Simulation summary

At the DFT (r2SCAN) level, cementite-type Co3C shows a Co 3d PDOS at EF (states/eV/Co atom) of 0.98 and a C 2p PDOS at EF (states/eV/C atom) of 0.18.
At the r2SCAN+rVV10 level, Ca11AlBi9 (Iba2) shows a cell volume per atom of 30.9 Å^3/atom.
According to DFT (r2SCAN), hexagonal Pd2CuZn6 (P6/mmm, No. 191) has a heat of formation of -0.25 eV per atom.
According to r2SCAN+U shifted to the HSE06 gap, monoclinic Mn3SnO8 (P2, No. 3) has a static refractive index n(0) of 2.60, an optical dielectric constant of 6.78, an index of refraction n for 589 nm light of 2.85, a double refraction at long wavelengths of 0.091, a Δn at 589 nm of 0.100 and a photon energy at which the direct absorption coefficient reaches 1 μm⁻¹ of 2.42 eV.
At the r2SCAN+rVV10 level, monoclinic C14H9BrN2 (P21, No. 4) shows an energy spacing of the two uppermost valence bands of 0.00 eV.
According to DFT (r2SCAN), TaNi6Ga (P-6m2) has an interband part of Im ε(ω) at a photon energy of 3 eV of 19 and an interband part of Im ε(ω) at a photon energy of 5 eV of 9.6.
At the r2SCAN+rVV10 level, triclinic C2H6N4S (P-1, No. 2) shows an elastic stiffness C24 of -1.3 GPa, an elastic stiffness C25 of -1.4 GPa, an elastic stiffness C26 of -4.1 GPa, an elastic stiffness C34 of -2.8 GPa, an elastic stiffness C35 of -2.2 GPa and an elastic stiffness C36 of -0.7 GPa.
According to DFT (r2SCAN), tetragonal BaRu2Sn2B (P4/mmm, No. 123) has an electric field gradient (EFG) Vzz at barium nuclei of -6.37 ×10²¹ V/m², a (Vxx − Vyy)/Vzz at the Ba site of 0.00, an absolute value of the nuclear quadrupole coupling constant of barium of 36.3 MHz, a highest Ba NQR frequency of 18.2 MHz, an electric field gradient (EFG) Vzz at ruthenium nuclei of 3.96 ×10²¹ V/m² and a (Vxx − Vyy)/Vzz at the Ru site of 0.86.
At the r2SCAN+rVV10 level, the 121Sb nuclear gamma resonance (NGR) spectrum of orthorhombic ZnSb (Imm2, No. 44) shows an antimony isomer shift referenced to InSb of -0.24 mm/s, an e²qQ for Sb of -14.59 mm/s, an electric field gradient (EFG) Vzz at antimony nuclei of 33.3 ×10²¹ V/m² and a (Vxx − Vyy)/Vzz at the Sb site of 0.10.
According to r2SCAN+U, triclinic SrFeF6 (P-1, No. 2) has a VB1–VB2 splitting in the spin channel of the VBM of 1.11 eV and an energy spacing ΔE between the α- and β-spin valence-band tops of 0.94 eV.
According to DFT (r2SCAN), Cu2GaAlSe4 (I-42m) has a linear pressure coefficient of Eg of 61.5 meV/GPa, a calculated bandgap volume deformation potential αV of -4.41 eV, a calculated rate of change of the minimum vertical gap with the natural logarithm of volume of -4.41 eV and a bulk modulus of elasticity of 71.7 GPa.
According to DFT (r2SCAN), Zr2Co2Ge (C2/c) has a Zr 4d PDOS at EF (states/eV/Zr atom) of 0.94, a Co 3d PDOS at EF (states/eV/Co atom) of 0.67, a Ge 4s PDOS at EF (states/eV/Ge atom) of 0.026 and a Ge 4p PDOS at EF (states/eV/Ge atom) of 0.27.
At the r2SCAN+U level, triclinic SrZnMn(PO4)2 (P-1, No. 2) shows a Zn 3d electron count per atom (filled states) of 9.9, a centre of gravity of the occupied Zn 3d states with respect to the top of the valence band of -5.24 eV, a Mn 3d electron count per atom (filled states) of 5.2, a centre of gravity of the occupied Mn 3d states with respect to the top of the valence band of -2.05 eV, a P 3p electron count per atom (filled states) of 1.0 and a centre of gravity of the occupied P 3p states with respect to the top of the valence band of -5.94 eV.
According to DFT (r2SCAN), rhombohedral MgSn(CO3)2 (R-3, No. 148) has an electron effective mass m* of 1.50 m_e.
At the DFT (r2SCAN) level, orthorhombic ZrRhAl (Pnma, No. 62) shows a heat of formation of -0.93 eV per atom.
According to DFT (r2SCAN), Ti6Si2B (P-62m) has an unscreened Drude plasma frequency ħω_p of 2.98 eV, a smallest principal value of unscreened ħω_p of 1.85 eV, a lowest-energy plasmon of 18.58 eV, a −ε′/ε″ (633 nm) of 0.33, a solar absorptivity of the opaque material of 45 % and a visible light transmittance of a 10 nm film of 34 %.